Task: estimate the DFT (r2SCAN) result for GaFe<sub>2</sub>Y in Pmma, orthorhombic.
Answer: V/N 17.1 Å^3/atom